Calculated properties

CsKNiCl5 [Imm2] / r2SCAN50 (remark: doubtful: the cell and its end members may not have kept one structure) / mixing enthalpy with respect to I4mm K<sub>2</sub>NiCl<sub>5</sub> and I4mm Cs<sub>2</sub>NiCl<sub>5</sub>: 9.302 meV/atom